Crystal	Space group	Case	Theory	Remark	Result
Al7 Cu1	P1, no. 1	neutral vacancy on the Al sublattice (V_Al) (next to 10 Al and 2 Cu), calculated in a cell of 32 atoms	DFT-LDA	-	electronic DOS in a window of about ±0.4 eV centered on the Fermi energy 0.356 states/eV per atom
Ta3MoC2	P3m1	neutral Mo-on-Ta antisite (site 1 of 3), 24-atom cell	DFT (PBEsol)	-	electronic DOS in a window of about ±0.4 eV centered on the Fermi energy 0.364 states/eV per atom
Hf1 Ir2 Mn1	Fm3̄m, no. 225	neutral vacancy on the Hf sublattice (V_Hf), calculated in a cell of 32 atoms	DFT (PBEsol)	-	electronic DOS in a window of about ±0.4 eV centered on the Fermi energy 0.533 states/eV per atom; degree of spin polarisation around EF 59.92 %; total magnetization of the cell 37.02 μB; maximum spin magnetic moment on a single atom 3.860 μB
Al1 Co2 Si2	P3̄m1, no. 164	Ni at the Co position (Ni_Co), 1 out of 18	HLE17	-	electronic DOS in a window of about ±0.4 eV centered on the Fermi energy 0.306 states/eV per atom
Au3 La3 Mg2 Sn1	Amm2, no. 38	Ag at the Mg position (Ag_Mg), 1 out of 8	HSE06 hybrid DFT	-	electronic DOS in a window of about ±0.4 eV centered on the Fermi energy 0.526 states/eV per atom
C2 Ga1 Si1 Ti4	P6̄m2, no. 187	-	MN15-L	-	electronic DOS in a window of about ±0.4 eV centered on the Fermi energy 0.338 states/eV per atom
B12 Hf1	Fm3̄m, no. 225	C at the B position (C_B), x_C = 8.33%	optB86b-vdW	-	electronic DOS in a window of about ±0.4 eV centered on the Fermi energy 0.118 states/eV per atom
Pd5S2	P-1	-	DFT-LDA	-	electronic DOS in a window of about ±0.4 eV centered on the Fermi energy 0.618 states/eV per atom
Au1 La1 Y1 Zn1	F4̄3m, no. 216	Cu at the Au position (Cu_Au), 1 out of 8	r²SCAN+SOC	-	electronic DOS in a window of about ±0.4 eV centered on the Fermi energy 0.791 states/eV per atom
Ca2 Sr1 Zn2	C2/m, no. 12	-	DFT (PBEsol)	-	electronic DOS in a window of about ±0.4 eV centered on the Fermi energy 0.866 states/eV per atom
Mo15Co	Pm-3m	-	r2SCAN meta-GGA	-	electronic DOS in a window of about ±0.4 eV centered on the Fermi energy 0.675 states/eV per atom; degree of spin polarisation around EF 6.35 %; maximum spin magnetic moment on a single atom 1.892 μB
Al1 C1 Cr1 Fe2	P4/mmm, no. 123	Os at the Fe position (Os_Fe), 1 out of 12	DFT (PBEsol)	-	electronic DOS in a window of about ±0.4 eV centered on the Fermi energy 0.851 states/eV per atom; degree of spin polarisation around EF -10.77 %; total magnetization of the cell 15.88 μB; maximum spin magnetic moment on a single atom 1.132 μB
ordered PdNiGe₀.₅Si₀.₅	P4mm, no. 99	Au at the Ni position (Au_Ni), 1 out of 8	r²SCAN+rVV10	-	electronic DOS in a window of about ±0.4 eV centered on the Fermi energy 0.291 states/eV per atom
CoMg4Zn4	P-6	-	DFT (PBEsol)	-	electronic DOS in a window of about ±0.4 eV centered on the Fermi energy 0.529 states/eV per atom
F3 Pd1 Tl1	Pm3̄m, no. 221	neutral vacancy on the Tl sublattice (V_Tl), calculated in a cell of 40 atoms	DFT-LDA	-	electronic DOS in a window of about ±0.4 eV centered on the Fermi energy 0.284 states/eV per atom
Al1 Ba2 Mg3	R3̄m, no. 166	Sn at the Al position (Sn_Al), 1 out of 4	SG4	-	electronic DOS in a window of about ±0.4 eV centered on the Fermi energy 0.777 states/eV per atom
La2BiO2	I4/mmm	S substituting for O, 1 in 10	r²SCAN+D3(BJ)	-	electronic DOS in a window of about ±0.4 eV centered on the Fermi energy 0.176 states/eV per atom
Pd13 Te3	Fd3̄m, no. 227	-	HSE06 hybrid DFT	-	electronic DOS in a window of about ±0.4 eV centered on the Fermi energy 0.428 states/eV per atom
Fe2 O9 Sn1 Sr3	P3̄, no. 147	neutral vacancy on the Sr sublattice (V_Sr) (site 1 of 2), calculated in a cell of 45 atoms	DFT (PBEsol)	-	electronic DOS in a window of about ±0.4 eV centered on the Fermi energy 0.271 states/eV per atom; degree of spin polarisation around EF -13.78 %; total magnetization of the cell 20.75 μB; maximum spin magnetic moment on a single atom 2.663 μB
SrPd4In	F-43m	Co substituting for Pd, 1 in 16	DFT-LDA	-	electronic DOS in a window of about ±0.4 eV centered on the Fermi energy 0.563 states/eV per atom; degree of spin polarisation around EF -26.54 %; total magnetization of the cell 2.237 μB; maximum spin magnetic moment on a single atom 1.721 μB
Fe3PtN	R-3m	-	OFR2	-	electronic DOS in a window of about ±0.4 eV centered on the Fermi energy 0.812 states/eV per atom; degree of spin polarisation around EF -67.35 %; maximum spin magnetic moment on a single atom 2.624 μB
Nb5 Te4	I4/m, no. 87	Ga at the Nb position (Ga_Nb) (12-fold site), 1 out of 25	r2SCAN meta-GGA	-	electronic DOS in a window of about ±0.4 eV centered on the Fermi energy 0.412 states/eV per atom
ordered BaIn₂Ge₀.₅Sn₁.₅	P4̄m2, no. 115	neutral vacancy on the In sublattice (V_In) (site 3 of 3), calculated in a cell of 30 atoms	r2SCAN meta-GGA	-	electronic DOS in a window of about ±0.4 eV centered on the Fermi energy 0.357 states/eV per atom
Ge3 Sr1 Zn4	P4/mmm, no. 123	neutral Zn interstitial (Znᵢ), calculated in a cell of 32 atoms	r²SCAN+SOC	-	electronic DOS in a window of about ±0.4 eV centered on the Fermi energy 0.208 states/eV per atom
HfTiMn4	F-43m	neutral Hf-on-Ti antisite, 24-atom cell	r2SCAN meta-GGA	doubtful	electronic DOS in a window of about ±0.4 eV centered on the Fermi energy 0.808 states/eV per atom; degree of spin polarisation around EF 46.42 %; total magnetization of the cell 17.9 μB; maximum spin magnetic moment on a single atom 1.741 μB
Sc8Ru2Al	Cm	Zr substituting for Sc (5-fold site), 1 in 24	HSE06 hybrid DFT	-	electronic DOS in a window of about ±0.4 eV centered on the Fermi energy 0.541 states/eV per atom
ScZrBi	I4/mmm	neutral Bi vacancy, 30-atom cell	BEEF-vdW	-	electronic DOS in a window of about ±0.4 eV centered on the Fermi energy 1.093 states/eV per atom
Al2 B1 Fe6	P6̄2m, no. 189	-	MS-B86bl	-	electronic DOS in a window of about ±0.4 eV centered on the Fermi energy 0.577 states/eV per atom; degree of spin polarisation around EF -39.23 %; maximum spin magnetic moment on a single atom 2.386 μB
Al4 Co2 Ta1 Ti1	P4mm, no. 99	-	AM05	-	electronic DOS in a window of about ±0.4 eV centered on the Fermi energy 0.713 states/eV per atom
RuNiCu9Al	P3m1	-	r2SCAN meta-GGA	-	electronic DOS in a window of about ±0.4 eV centered on the Fermi energy 0.580 states/eV per atom
Au1 C1 Ti3	Cmcm, no. 63	neutral vacancy on the Au sublattice (V_Au), calculated in a cell of 30 atoms	HSE06 hybrid DFT	-	electronic DOS in a window of about ±0.4 eV centered on the Fermi energy 0.496 states/eV per atom
Ag1 Sn1	P6₃/mmc, no. 194	-	DFT (PBEsol)	-	electronic DOS in a window of about ±0.4 eV centered on the Fermi energy 0.378 states/eV per atom